Simulation summary

| crystal | space group | case | theory | remark | result |
|---|---|---|---|---|---|
| orthorhombic AgBC<sub>4</sub>P<sub>2</sub>N<sub>2</sub> | Cmm2, #35 | - | r²SCAN | doubtful: the cell and its end members may not have kept one structure | energy of mixing from AgBC4N4 and AgBC4P4 in the P-43m structure -33.02 meV/atom |
| orthorhombic PbTi<sub>2</sub>SnO<sub>6</sub> | Amm2, #38 | neutral H<sub>i</sub>, simulation box of 30 atoms | PBEsol | doubtful: the moment doesn't fit the electron count, so bands are partly filled on this k-mesh | net spin moment of the cell 0.557 μB; largest spin moment on one atom 0.108 μB |
| cubic Ta<sub>2</sub>NbRu | Fm-3m, #225 | - | PBEsol | - | density of states within about 0.4 eV of the Fermi level 0.632 states/eV per atom |
| MnBiSe2Br | Pnma | - | PBEsol | not the ground state | volume 25 Å³/atom |
| rhombohedral BaSr<sub>2</sub>Cu | R3m, #160 | neutral V<sub>Sr</sub> (site 2 of 2), 28 atoms per supercell, pure elements as reference | SOGGA11 | doubtful: it includes the strain energy of another functional's geometry | formation energy -0.1 eV |
| D0c Pt<sub>3</sub>Al | - | Ag<sub>Al</sub>, site fraction 1/8 | r²SCAN | - | substitution energy 3.5 eV |
| ScNi | Pm-3m | (110) surface, 13.3 Å film | HSE06 | - | density of states within about 0.2 eV of the Fermi level 0.577 states/eV per atom |
| tetragonal Ca<sub>3</sub>AsClBr<sub>2</sub> | P4/mmm, #123 | - | r²SCAN | - | lattice constant a 5.828 Å; lattice constant c 5.939 Å |
| monoclinic ordered Ga<sub>0.2</sub>Sc<sub>0.4</sub>Al<sub>0.4</sub>N | C2/m, #12 | - | r²SCAN | - | mean distance from Ga to its 6 nearest neighbours 2.153 Å |
| rhombohedral Fe<sub>2</sub>CoNi<sub>4</sub> | R3m, #160 | - | MEAM (force field) | - | volume 11 Å³/atom |
| monoclinic Mg<sub>3</sub>Cd<sub>3</sub>Hg<sub>9</sub>P<sub>2</sub>Te<sub>13</sub> | Cm, #8 | small pair separation | N12 | doubtful: it includes the strain energy of another functional's geometry | interaction energy of the pair (negative for attraction) -0.129 eV |
| Ti6Ru5Ir | Immm | (001) surface, 19.4 Å film | r2SCAN+SOC | - | work function 4.5 eV |
| Mg2Pd9Au | P4/mmm | - | PBEsol | - | density of states within about 0.4 eV of the Fermi level 0.852 states/eV per atom |
| monoclinic ordered Ge<sub>0.75</sub>Si<sub>0.25</sub> | Pm, #6 | neutral V<sub>Si</sub> (site 4 of 4), simulation box of 64 atoms | r2SCAN+rVV10 | - | calculated gap between filled and empty levels 0.000 eV |
| rhombohedral LaPt<sub>4</sub>CuGa<sub>2</sub> | R-3m, #166 | - | PBEsol | - | density of states within about 0.2 eV of the Fermi level 0.415 states/eV per atom |
| cubic Fr<sub>3</sub>FeF<sub>6</sub> | Fm-3m, #225 | Zn<sub>Fe</sub>, site fraction 1/4 | r²SCAN | - | lattice constant a 9.621 Å; mean distance from the doped site to its 6 nearest neighbours 2.009 Å; change in volume per atom -0.425 % |
| Ba2PdSe | R-3m | - | SevenNet-l3i5 (machine-learned potential) | - | lowest optical phonon at the zone centre (negative if imaginary) 62.01 cm⁻¹ |
| tetragonal Ba<sub>2</sub>Au<sub>3</sub>Zn<sub>4</sub>Sn | P-4m2, #115 | neutral C<sub>i</sub>, simulation box of 30 atoms | r²SCAN | - | density of states within about 0.4 eV of the Fermi level 0.405 states/eV per atom |
| CsICl6 | R-3m | neutral Li interstitial, 32-atom cell | r²SCAN | doubtful: the cell's symmetry or starting geometry may have kept it from a lower structure | net spin moment of the cell 1 μB; largest spin moment on one atom 0.162 μB |
| tetragonal PrCuSb<sub>2</sub> | P4/nmm, #129 | - | PBEsol | - | calculated band gap 0.0 eV |
| orthorhombic silicon monoselenide | Cmc2<sub>1</sub>, #36 | nanosheet, 1 layer thick | r2SCAN+D4 | - | electron effective mass 0.37 m_e |
| monoclinic NbSn<sub>2</sub>Se<sub>2</sub>S<sub>4</sub> | C2/m, #12 | - | r2SCAN-L | - | density of states within about 0.4 eV of the Fermi level 0.316 states/eV per atom |
| B6N3P2As | P3m1 | neutral P-on-B antisite (site 5 of 6), 48-atom cell | v2-sregTM | - | density of states within about 0.4 eV of the Fermi level 0.102 states/eV per atom |
| tetragonal MgTaRh<sub>2</sub>(110) | P4/mmm, #123 | film thickness 10.7 Å | r²SCAN | - | density of states within about 0.2 eV of the Fermi level 0.611 states/eV per atom |
| MgCdHg2Te4 | P-42m | In substituting for Cd, 1 in 4 | r²SCAN | - | substitution energy 0.9 eV |
| Ge3SSe5 | P31m | - | r2SCAN+D3(BJ) | - | formation energy -0.2 eV/atom |
| cubic Cr<sub>4</sub>AgZnSe<sub>8</sub> | F-43m, #216 | - | r2SCAN+rVV10 | - | calculated band gap 0.0 eV |
| hexagonal Nb<sub>2</sub>CuZn<sub>3</sub>(10-10) | P6<sub>3</sub>/mmc, #194 | film thickness 4.3 Å | r²SCAN | - | work function 4.1 eV |
| SnGe2SeTe2 | Cm | (010) surface, 8.3 Å film | LDA | doubtful: it includes the strain energy of another functional's geometry | surface energy 0.4 J/m2 |
| rhombohedral Ga<sub>6</sub>AlAs<sub>7</sub> | R3, #146 | neutral Ga<sub>As</sub> (site 3 of 3), 42 atoms per supercell, pure elements as reference | r2SCAN+rVV10 | doubtful: it includes the strain energy of another functional's geometry | formation energy 2.5 eV |
| A15 V3Pd | Pm-3n | W substituting for Pd, 1 in 8 | r²SCAN | - | substitution energy 0.0 eV |
| orthorhombic ordered Zr<sub>0.125</sub>Ti<sub>0.875</sub>N | Cmmm, #65 | neutral V<sub>N</sub> (site 2 of 3), 32 atoms per supercell, pure elements as reference | r²SCAN | - | formation energy 3.1 eV |